Compound, Space group, Case, Functional, Remark, Cr off-site displacement Δr [Å]
zinc-blende GaP, F-43m, "Cr on Ga's site, charge -1, 4 unpaired electrons", DFT (r2SCAN), "rough, as its electronic state depends on the k-points", 0.06